First-principles data

formula & space group & functional & calculated energy band gap [eV] \\
\hline
ZrTa$_2$C$_3$ & Immm, No. 71 & MS2 & 0.00 \\